DFT results

At the optB88-vdW level, CuBiSeCl2 (space group Cmcm, no. 63) (remark: doubtful) shows a hole mass (harmonic mean over directions) of 1.218 m_e.
According to rigid-ion Morse (force field), Ba2ZrTiO6 (space group P4/mmm) (-1% biaxial strain in the (110) plane) has a volume of 14 Å³/atom.
At the WC level, AlBN2 (space group P3m1) (-3% biaxial strain in the (0001) plane, other dimensions held) shows an energy relative to the unstrained cell of 30.51 meV/atom and a mean in-plane stress, positive in tension of -21.23 GPa.
At the DFT-r2SCAN level, FeNi2F9 (space group P-3m1, no. 164) shows a largest spin moment on one atom of 4.120 μB.